amorphous InGaZnO4 (cooled at 3 K/ps), Ga atom (bonded to 4 O; 2.71 Å from the defect) at interstitial H (charge -1; as H on metal; nearest metals Zn at 1.6 Å, Zn at 1.7 Å, Ga at 2.7 Å, In at 2.9 Å and In at 3.3 Å) by LAK on r2SCAN geometries (remark: such values missed their lab check; a learned potential made the glass; usually not the lowest form at this charge) -> nuclear quadrupole coupling constant C_Q of ⁷¹Ga 19.6 MHz
amorphous Ga2O3, Ga atom (bonded to 4 O; 2.42 Å from the defect) at interstitial H (charge -1; as a hydroxyl; nearest metals Ga at 2.4 Å, Ga at 2.7 Å, Ga at 2.8 Å, Ga at 2.9 Å and Ga at 3.1 Å) by LAK on r2SCAN geometries (remark: such values missed their lab check; a learned potential made the glass; metals trap two of the electrons, and in HSE06 such forms are almost never as stable as charge +1) -> nuclear quadrupole coupling constant C_Q of ⁷¹Ga -27.0 MHz
amorphous 1:2:1 indium-gallium-zinc oxide, Ga atom (neighbours O at 1.88, 1.93, 1.96 and 2.02 Å; H at 1.60 Å; nearest metal Ga at 2.80 Å; 1.6 Å from the defect) at an O vacancy holding one H (charge -1; as H on metal; the missing O was bonded to 1 In and 2 Ga; nearest metals In at 1.6 Å, Ga at 1.7 Å, Ga at 2.0 Å, Zn at 3.4 Å and In at 3.8 Å) by r²SCAN (remark: such values missed their lab check; a learned potential made the glass; metals trap two of the electrons, and in HSE06 such forms are almost never as stable as charge +1; the sign means little, as η is near 1) -> nuclear quadrupole coupling constant C_Q of ⁷¹Ga -25.3 MHz, EFG asymmetry parameter η 0.96
amorphous Ga-Zn oxide (Ga:Zn = 1:1), Ga atom (bonded to 5 O at 1.86 to 2.11 Å), defect-free, quenched sample 1 by LAK on r2SCAN geometries (remark: such values missed their lab check; a learned potential made the glass) -> nuclear quadrupole coupling constant C_Q of ⁷¹Ga -11.4 MHz
amorphous 1:3:2 indium-gallium-zinc oxide, Ga atom (bonded to 4 O; 3.75 Å from the defect) at interstitial H (charge -1; as a hydroxyl; nearest metals Zn at 2.4 Å, In at 2.7 Å, In at 2.8 Å, Ga at 2.8 Å and Ga at 3.0 Å) by LAK on r2SCAN geometries (remark: such values missed their lab check; a learned potential made the glass; it may ionize in a larger cell; metals trap two of the electrons, and in HSE06 such forms are almost never as stable as charge +1) -> nuclear quadrupole coupling constant C_Q of ⁷¹Ga 20.3 MHz